{"formula": "reaction AlH(hfac)* → Al(hfac)* + H* on Al/Cu-terminated η2-CuAl(001) (axes b < c < a)", "case": "hfac: hexafluoroacetylacetonate", "xc": "rev-vdW-DF2", "remark": "this method missed its lab check", "Ea from the adsorbed reactant [eV]": 1.14}
{"formula": "alpha-cristobalite SiO2 (101) surface carrying 4.9 × 10¹⁴ single silanols/cm²", "case": "band of the umbrella of CH3 bonded to O (2 modes per cell) at the reacting site after the step O-Hf(OMe)3* + H2S → O-Hf(OMe)2(SH)* + MeOH (earlier: Hf(OMe)4 monomer binds at O-H and loses OMe as MeOH), 1.6 nm² per periodic cell", "xc": "PBEsol", "remark": "not checked against measurements; the product may have lower forms; rough, from few k-points", "in-plane infrared intensity Ix + Iy per cell [km/mol]": 1.7}
{"formula": "one Cd atom on suspended single-layer 1H-WS2 with a vacancy cluster of one W plus its six nearest-neighbour S atoms", "xc": "HSE06+rVV10 on r2SCAN+rVV10 geometries", "remark": "the same calculation in r2SCAN+rVV10 missed its lab check; the empty opening is metastable", "E_ads at the most favorable site, referenced to the isolated atom, positive for binding [eV]": 4.38, "energy change from an adatom on the pristine sheet to the most stable site [eV]": -4.15}
{"formula": "hexagonal gallium mononitride", "case": "Mn_Ga–Zn_Ga, charge +1, spin 1, about Cs symmetry, nucleus: N with 1 Mn at 1.75 Å, 2 Ga at 2.02 Å and 1 Zn at 2.18 Å, 1.75 Å from the atom with the most spin", "xc": "HSE06", "p contribution to the site's PAW-sphere spin magnetisation [electrons]": -0.063}